First-principles data

Crystal, Symmetry, System, Theory, Remark, Result
Cu₂AgSnP₇, P1̄, -, hybrid DFT (HSE06), -, ΔHf -0.1 eV per atom
Li₂BaIr, Cmcm, -, optB86b-vdW, -, ΔHf 0.0 eV per atom
KNa₉In₂O₈, Pnma, -, DFT (r2SCAN), -, ΔHf -1.6 eV per atom
V₂CH, I4₁/amd, -, DFT (r2SCAN), -, ΔHf -0.5 eV per atom
Chevrel-type NaMo₆S₈, -, -, DFT (r2SCAN), -, shear modulus G 20 GPa; modulus of elasticity in tension 52 GPa
SrSbO3, R-3, gap: G0W0, G₀W₀@r2SCAN, -, "theoretical Eg^dir (G0W0, no excitonic effects) 3.34 eV"
Ni₃PdZn₄, I4/mmm, -, DFT (r2SCAN), -, atomic volume 12 A^3/atom
Ag3Br, I4/mmm, -, rev-vdW-DF2, -, ΔHf -0.1 eV per atom
ZrTiRu2Te2, P-4m2, -, DFT (r2SCAN), -, mass density 8.31 g cm⁻³; formation energy with respect to competing phases 68 meV per atom; cohesive energy per atom 5.33 eV per atom
ZnBe₄Te₅, I4̄, -, r2SCAN+rVV10, -, net spin moment 0.0 μB per atom
antifluorite lithium telluride, -, -, DFT (r2SCAN), -, shear modulus G 20 GPa; modulus of elasticity in tension 48 GPa
LaNiGe3, I4mm, -, DFT-PBEsol, -, mass density 7.53 g cm⁻³; formation energy with respect to competing phases -34 meV per atom; DOS at EF 0.24 per eV per atom
Zr₂Ta₃C₄O, R3̄m, -, isotropic Eliashberg theory in r2SCAN, -, isotropic Eliashberg Tc 15.0 K
La₃Th, Pm3̄m, -, DFT (r2SCAN), -, mass density 7.69 g cm⁻³; formation energy with respect to competing phases 60 meV per atom; cohesive energy per atom 4.38 eV per atom; DOS at EF 1.89 per eV per atom
Li₄LuSc₃C₂O₄, R3̄m, -, DFT (r2SCAN), without LO-TO splitting, maximum zone-center phonon frequency (no LO-TO splitting) 709 cm⁻¹
(NH₄)₂K₁₀NaZn₆RhF₂₈, P1, -, r2SCAN+rVV10, -, ΔHf -2.4 eV per atom
Sb₂PTe₃I₃, P31m, -, rev-vdW-DF2, -, ΔHf -0.1 eV per atom
Sc2FeCu, Fm-3m, (111) surface, DFT (r2SCAN), -, E_surf 1.5 J m-2
LiMg2Bi2, C2/m, -, r2SCAN+rVV10, -, a-axis plasma energy ħω_p 0.85 eV; plasma frequency along the b axis 7.33 eV; c-axis plasma frequency 0.82 eV; maximum plasma frequency over all directions 7.33 eV
Li₂CuSi₂, I4₁/amd, spin-orbit: if heavy, r2SCAN with the coupling to phonons, -, "linear specific heat coefficient γel (r2SCAN, incl. any SOC correction) 3.37 mJ/(mol K²)"
Hf₂NbHgB₄, R3̄m, -, DFT (r2SCAN), -, mass density 11.60 g cm⁻³; cohesive energy per atom 6.31 eV per atom; DOS at EF 0.26 per eV per atom
NaGeNbO₅, Cc, (1 1 1̄) surface, r2SCAN+rVV10, -, E_surf 1.2 J m-2
InSbO₃, Pnma, -, r2SCANh, -, static k value 19
BaSiC, P2, compare: mixture, BEEF-vdW against the same mixture relaxed again, -, formation energy from competing phases (BEEF-vdW) 114 meV per atom